DFT results

Crystal & Symmetry & Functional & Calculated Eg (direct) [eV] \\
\hline
tetragonal Ba4SbTe2I & #139 & DFT-PBEsol & 0.517 \\
orthorhombic PbSb2O6 & #51 & DFT-HSE06 & 4.011 \\